Simulation summary

According to r²SCAN+rVV10, neutral Vac$_{\mathrm{Cd}}$ in Cd$_{3}$HgTe$_{4}$ [No. 121] has a change in net magnetic moment per vacancy of 0.00 μ_B.